HfS2 [R-3m] / RPA@r2SCAN / energy difference ΔE with respect to the octahedral 1T phase: 7.88 meV/atom